Calculated properties

Crystal; Space group; Case; Method; Volume [Å³ per atom]
MoReSe4; P-6m2; at 3 GPa; rev-vdW-DF2; 19
ScIn2AlO6; Cm; -1% biaxial strain in the (010) plane; SevenNet-0+D3(BJ) (machine-learned potential); 12
NaBiTi2O6; R3; +1.6% uniaxial strain along [0001]; r2SCAN; 12
K2BaMgP2O8; P-3m1; -1.5% biaxial strain in the (0001) plane; PBEsol; 13